Computed values

α-cristobalite SiO2(101) with 4.9 single silanols per nm², reaction O-VOCl2* + H → O-VOCl* + HCl (ligand's removal by a hydrogen atom; following O-H* + VOCl3 → O-VOCl2* + HCl; the grafted V is bonded to one O of the surface), 1.63 nm² cell | r2SCAN+rVV10 | q_Bader of the reacting V atom at the TS: 2.12 e | q_Bader of the reacting Cl atom at the TS: -0.45 e | q_Bader of the reacting H atom at the TS: 0.02 e